formula, space group, case, functional, result
RbKNaAgF₆, "F4̄3m, cubic", -, DFT (LDA), mean density of states in a window of roughly ±0.2 eV centred on E_F 0.872 states/eV per atom
Ta₅Mn₄Ni, "P4/mmm, tetragonal", -, vdW-DF-C09, mean density of states in a window of roughly ±0.2 eV centred on E_F 0.622 states/eV per atom
RhSn, Pnma, +1.2% biaxial strain in the (100) plane, DFT (r2SCAN), mean density of states in a window of roughly ±0.2 eV centred on E_F 0.396 states/eV per atom; energy relative to the unstrained structure 2.260 meV/atom; average in-plane stress (tensile positive) 1.689 GPa
Ti3FeTe6, R-3, -, HISS, mean density of states in a window of roughly ±0.2 eV centred on E_F 0.504 states/eV per atom